Computed values

Compound  Space group  System  Functional  Remark  Result
gas-phase dissociation ZnMe(NMe2)⁺ → ZnMe + NMe2⁺  -  -  ωB97M-V//ωB97X-D3(BJ)  not checked against measurements; unsure, as CCSD(T) disagrees; a structure keeps a stray imaginary mode; a ground state's spin is unsure; the ion is taken intact, though it has a lower isomer  D(0 K) 4.44 eV
gallium zinc oxide (amorphous, 2 Ga per 1 Zn)  -  O atom (bonded to 3 Ga at 1.80 to 2.04 Å), non-defective cell, melt-quench realization 2  r²SCAN  such values missed their lab check; a learned potential made the glass  electric quadrupole coupling constant C_Q of the O-17 nucleus 4.72 MHz; η_Q 0.72
a-InGaZnO (In:Ga:Zn = 3:1:2)  -  In atom (bonded to 6 O; 3.79 Å from the defect) at an O vacancy holding one H (charge +1; as H on metal; the missing O was bonded to 1 In, 1 Ga and 2 Zn; nearest metals Zn at 2.0 Å, Zn at 2.0 Å, In at 2.5 Å, Ga at 2.9 Å and Ga at 3.2 Å)  HSE06 on r2SCAN geometries  such values missed their lab check, which had only other elements; a learned potential made the glass; the sign means little, as η is near 1  QCC C_Q for In-115 -312 MHz
bare TiN(100)  -  C atom (bonded to H, O and 2 C) of intact adsorbed AlMe2(OiPr), coverage 0.86 per nm²  PBEsol ΔSCF on r2SCAN+rVV10 geometries  its lab check passed, but had no case like this; the hole is probably overscreened in this small cell  BE(C 1s) relative to the Fermi edge with single-line experimental calibration 287.69 eV
the reaction AlH3Cl* + Rh(CO)2* → RhH(CO)2* + AlH2Cl* on Al/Rh-terminated RhAl(110)  -  -  RPBE//rev-vdW-DF2  this method puts whole depositions too far uphill  Δ_rE for separately adsorbed species -0.28 eV
α-In2Se3-type Ga2Se3 monolayer  -  relaxed from a polar start, fourfold metal below and sixfold above  r²SCAN  not checked against measurements  calculated VBM–CBM gap 1.44 eV
gallium mononitride  -  tungsten interstitial (W_i), total magnetic moment 2 μB for q = +2 and 1 μB for q = +1, metastable configuration at q = +2  DD-r2SCAN + one-dimensional multiphonon theory with HSE06 coupling  the carrier changes its orbital on the way; such values missed their lab check badly, and real capture can be far faster  direct NMP electron capture cross section, 300 K, charge state +2 1.1e-15 cm²
EtCOOH adsorbed on bare α-Al2O3(0001)  -  molecular adsorbate, areal density 0.73 nm⁻²  HSE06-D3//r2SCAN+rVV10  at best metastable, as a reacted form is lower in r2SCAN+rVV10  adsorbate binding energy E_b (more negative = stronger binding) -1.81 eV
the gas-phase dissociative ionization e⁻ + BCl2(Me-amd) → BCl2 + Me-amd⁺ (rearranged) + 2 e⁻  -  Me-amd: N,N'-dimethylacetamidinato  r2SCAN-D4//ωB97X-D3(BJ)  not checked against measurements  thermochemical threshold at 0 K 13.19 eV
splitting of SiClN(CH3)2* into N(CH3)2* and SiCl* on the NiSi2(111) surface with silicon as the outermost layer  -  -  rev-vdW-DF2  not checked against measurements  Δ_rE for separately adsorbed species 0.27 eV
a-InGaZnO4 functionalized with OH at 6.9 groups/nm²  -  C atom (in C6H17N2OZr; bonded to 3 H and N; one of 2 alike) of the adsorbed product of the step O-Zr(NEtMe)3* + H2O → O-Zr(NEtMe)2(OH)* + HNEtMe (earlier: Zr(NEtMe)4 binds at O-H and loses NEtMe as HNEtMe), at a coverage of 0.86/nm²  PBEsol ΔSCF on r2SCAN+rVV10 geometries  not checked against measurements; one small patch, and a learned potential made the glass; the surface is metastable, as it has a lower form; the product may have lower forms  C 1s BE shift (ref. C bonded to 3 H and N in TEMAZ gas) -0.33 eV
orthorhombic LuGe2  Cmcm  -  RPBE  not checked against measurements  Sharvin conductance per unit area through the (001) plane 0.708 ×10¹⁵ S/m²; Sharvin conductance per unit area through the (100) plane 0.574 ×10¹⁵ S/m²; Sharvin conductance per unit area through the (010) plane 0.416 ×10¹⁵ S/m²; Sharvin conductance per unit area through the (110) plane 0.569 ×10¹⁵ S/m²; Sharvin conductance per unit area through the (101) plane 0.622 ×10¹⁵ S/m²; Sharvin conductance per unit area through the (011) plane 0.699 ×10¹⁵ S/m²
bare Ru(0001) surface  -  reaction TiBr4 → TiBr3* + Br*, supercell area of 1.01 nm²  RPBE//r2SCAN+rVV10  r2SCAN+rVV10 missed its lab check on barriers; a higher saddle may lie on the way; other bonds change too  transition-state level, with the zero of energy at the separated reactants -1.56 eV
Si(100)-p(2×2) (clean, buckled dimers)  -  Si atom (in C3H9Si; bonded to 3 C, and to Si of the surface) of reacted SiMe3F (split into C3H9Si (on Si) and F (on Si)), at a coverage of 0.85/nm²  r2SCAN on r2SCAN+rVV10 geometries  other products may be lower  Si Bader charge (ground state) 2.40 e; Bader charge on Si in the core-hole state, including the charge of the hole 1.00 e; adsorbate's uptake of Bader electrons in response to core ionisation (overstates the charge transfer) 1.08
amorphous SiO2 with 4.1 OH per 100 Å² of surface  -  inhibitor layer of 1,3-dimethylimidazol-2-ylidene (bound by IMe + H* → C5H9N2*), supercell area of 1.45 nm²  ωB97M-V//r2SCAN+rVV10  r2SCAN+rVV10 missed its lab check on layers' densities and losses; one more molecule would fit; one patch of a glass that a learned potential made; the slab has a lower form  ΔE per molecule added, θ = 0 → 0.7 nm⁻² -2.17 eV; ΔE per molecule added, θ = 0.7 → 1.4 nm⁻² -1.46 eV
gas-phase dissociation SiHMeCl2 → SiMeCl2 + H  -  -  B2GP-PLYP-D3(BJ)//ωB97X-D3(BJ)  not checked against measurements  bond cleavage energy at 0 K 3.83 eV